DFT (PBEsol) run on lithium thiogallate [P3m1] (remark: without LO-TO splitting) finished: top zone-centre optical mode = 472 cm^-1